Compound & Space group & Functional & Remark & Heat of formation [eV atom⁻¹] \\
\hline
Ta₂NbAl₉ & Fmmm & GGA-PBE & - & -0.36 \\
Si₃TiO₈ & P4̄3m & rSCAN & doubtful: it includes the strain energy of another functional's geometry & -2.13 \\
TiCrN & P3m1 & GGA-PBEsol & - & -1.01 \\
CsTlF₃ & Fm3̄m & SevenNet-l3i5 (machine-learned potential) & - & -2.31 \\